crystal, space group, functional, energy separation to the next valence band of the same spin [eV]
RbUBr5, C2/c, r2SCAN+U, 0.01